Computed values

At the r2SCAN+rVV10 level, Rb$_3$Sc$_3$TiSe$_8$ [R-3m] shows a field gradient Vzz (Rb) of -7.33 ×10²¹ V/m², a field gradient's asymmetry (Rb) of 0.44, a quadrupole coupling size (Rb) of 23.7 MHz, a highest NQR line (Rb) of 12.2 MHz, a field gradient Vzz (Sc) of -0.49 ×10²¹ V/m² and a field gradient's asymmetry (Sc) of 0.28.